First-principles data

Q: What does PBEsol give for K3InCl6 (potassium indium chloride) (Fm-3m, No. 225) (at 3 GPa) (remark: doubtful)?
A: The direction-averaged hole mass mh (harmonic mean) is 1.721 m0.

Q: What does PBE+D4 give for GaAl5As6 (Pmm2) (-3% biaxial strain in the (001) plane)?
A: The direction-averaged hole mass mh (harmonic mean) is 0.321 m0.

Task: estimate the revTPSS result for B5N6Sc (P-62m, No. 189) (on the lattice of AlB5N6) (remark: doubtful).
Answer: direction-averaged hole mass mh (harmonic mean) 1.892 m0

Q: What does r²SCAN give for In2O3 (C2/m) (remark: doubtful)?
A: The direction-averaged hole mass mh (harmonic mean) is 3.673 m0.

Q: What does r²SCAN give for MgZnSe2 (magnesium zinc selenide) (Cm, No. 8) (+1.6% biaxial strain in the (100) plane)?
A: The direction-averaged hole mass mh (harmonic mean) is 0.505 m0, the strain energy per atom is 3.434 meV atom⁻¹ and the mean in-plane normal stress in the tension-positive convention is 1.447 GPa.

Q: What does PBE give for Sr2ScNbO6 (strontium scandium niobium oxide) (P4/mmm, No. 123) (remark: doubtful)?
A: The direction-averaged hole mass mh (harmonic mean) is 1.579 m0.

Q: What does rSCAN give for 4H-silicon (P6_3/mmc, No. 194) (+3% biaxial strain in the (11-20) plane, other dimensions held)?
A: The direction-averaged hole mass mh (harmonic mean) is 0.245 m0.
As measured, unstrained Si (phase not stated) has a hole mass of 0.16 m_e (lowest hole mass).

Task: estimate the PBE result for InGa3Al2N6 (Cm) (+2% uniaxial strain along [010]).
Answer: direction-averaged hole mass mh (harmonic mean) 0.465 m0, strain energy per atom 3.744 meV atom⁻¹ and axial stress under uniaxial loading (tensile positive) 4.946 GPa

Q: What does r²SCAN give for Na3SbO4 (sodium orthoantimonate) (P-43n, No. 218) (+2% biaxial strain in the (111) plane)?
A: The direction-averaged hole mass mh (harmonic mean) is 3.213 m0.

Task: estimate the PBEsol result for SrCaTi2O6 (I-42m) (-1.2% biaxial strain in the (001) plane) (remark: doubtful).
Answer: direction-averaged hole mass mh (harmonic mean) 1.104 m0

Q: What does LAK give for BNaO3Zn (C2/c, No. 15)?
A: The direction-averaged hole mass mh (harmonic mean) is 1.407 m0.

Q: What does LDA give for Mg2CdZnTe4 (magnesium cadmium zinc telluride) (R3m, No. 160)?
A: The direction-averaged hole mass mh (harmonic mean) is 0.274 m0.

Q: What does mBJ give for GeO8SiZr2 (C2/m, No. 12)?
A: The direction-averaged hole mass mh (harmonic mean) is 2.080 m0.

Task: estimate the PBE result for YAlN2 (yttrium aluminum nitride) (P-6m2, No. 187).
Answer: direction-averaged hole mass mh (harmonic mean) 0.165 m0, Hill shear modulus 51.54 GPa, Young's modulus E in the Hill approximation 138.1 GPa, elastic stiffness coefficient c11 189.5 GPa and elastic stiffness coefficient c12 157.9 GPa

Task: estimate the r²SCAN result for KScZr2O6 (potassium scandium zirconium oxide) (Amm2, No. 38).
Answer: direction-averaged hole mass mh (harmonic mean) 1.804 m0

Task: estimate the PBEsol result for Al3PAs2 (P3m1).
Answer: direction-averaged hole mass mh (harmonic mean) 0.269 m0, Hill shear modulus 41.45 GPa, Young's modulus E in the Hill approximation 105.4 GPa, elastic stiffness coefficient c11 140.3 GPa and elastic stiffness coefficient c12 49.54 GPa

Task: estimate the PBE result for LuZnAlC2 (lutetium zinc aluminum carbide) (P-4m2, No. 115).
Answer: direction-averaged hole mass mh (harmonic mean) 0.573 m0

Task: estimate the PBEsol result for P2Pb2S7 (C2, No. 5) (-0.5% uniaxial strain along [001]).
Answer: direction-averaged hole mass mh (harmonic mean) 1.062 m0, strain energy per atom 0.029 meV atom⁻¹ and axial stress under uniaxial loading (tensile positive) -0.097 GPa

Task: estimate the PBEsol result for BBe2CsF2O3 (R32, No. 155).
Answer: direction-averaged hole mass mh (harmonic mean) 2.481 m0

Q: What does PBEsol give for HfN8Si5 (Pm, No. 6) (+2.4% biaxial strain in the (001) plane)?
A: The direction-averaged hole mass mh (harmonic mean) is 1.103 m0, the strain energy per atom is 13.95 meV atom⁻¹ and the mean in-plane normal stress in the tension-positive convention is 8.116 GPa.

Task: estimate the PBEsol result for LaBiAl2O6 (lanthanum bismuth aluminum oxide) (P4/nbm, No. 125).
Answer: direction-averaged hole mass mh (harmonic mean) 1.020 m0 and total energy with respect to the I-42m-ordered phase 3.734 meV atom⁻¹

Task: estimate the PBEsol result for Ta2O5 (tantala) (Cmmm, No. 65) (+0.8% biaxial strain in the (001) plane).
Answer: direction-averaged hole mass mh (harmonic mean) 2.044 m0

Q: What does PBEsol give for In2GaAlS6 (indium gallium aluminum sulfide) (R3, No. 146)?
A: The direction-averaged hole mass mh (harmonic mean) is 0.635 m0.

Q: What does SCAN give for AgSrAsS3 (Cc) (remark: doubtful)?
A: The direction-averaged hole mass mh (harmonic mean) is 2.130 m0.

Q: What does PBEsol+D3 give for C5Si4Sn (I-4m2, No. 119) (+5.4% shear strain between [100] and [001]) (remark: doubtful)?
A: The direction-averaged hole mass mh (harmonic mean) is 0.687 m0.

Q: What does SCAN give for SnGe2Si3N8 (Pm) (at 10 GPa) (remark: doubtful)?
A: The direction-averaged hole mass mh (harmonic mean) is 2.338 m0.

Task: estimate the PBE result for In2GaAlO6 (indium gallium aluminum oxide) (P-6m2, No. 187) (remark: doubtful).
Answer: direction-averaged hole mass mh (harmonic mean) 1.931 m0

Task: estimate the PBEsol result for Ge5STe4 (Cm, No. 8) (remark: doubtful).
Answer: direction-averaged hole mass mh (harmonic mean) 0.070 m0

Task: estimate the PBE result for KAuSeO6 (P312) (remark: doubtful).
Answer: direction-averaged hole mass mh (harmonic mean) 3.534 m0

Q: What does PBE give for TiSiO4 (titanium orthosilicate) (F-43m, No. 216) (remark: doubtful)?
A: The direction-averaged hole mass mh (harmonic mean) is 1.670 m0.

Q: What does LDA+SOC give for Cd4S3Se (P-43m, No. 215) (+2% uniaxial strain along [110])?
A: The direction-averaged hole mass mh (harmonic mean) is 0.172 m0.

Q: What does PBEsol give for Pb2HfZrO6 (lead hafnium zirconium oxide) (I4mm, No. 107) (+1% biaxial strain in the (110) plane) (remark: doubtful)?
A: The direction-averaged hole mass mh (harmonic mean) is 0.560 m0.